formula  case  method  remark  Zn 1s binding energy shift in the initial-state approximation, relative to the Zn mean in the pristine film [eV]  initial-state Zn 1s core-level binding energy shift relative to the same atom in the defect-free structure [eV]
a-InGaZnO4 cooled at a rate of 3 × 10¹² K/s  Zn atom (bonded to 4 O; 2.66 Å from the defect) at interstitial H (charge -1; as H on metal; nearest metals Ga at 1.6 Å, Zn at 1.8 Å, Zn at 2.5 Å, Ga at 2.6 Å and Zn at 2.7 Å)  DFT (r2SCAN)  not checked against measurements; a learned potential made the glass; usually not the lowest form at this charge; without the cell's charged background, about 0.2 eV higher per unit of positive charge; with the core hole its sign may differ  0.28  0.09